First-principles data

According to GGA-PBE, trigonal Ge13Si3 (P3m1) (remark: doubtful: the gap is so narrow that the bands may be crossed or inverted) has a calculated lowest direct bandgap of 0.113 eV.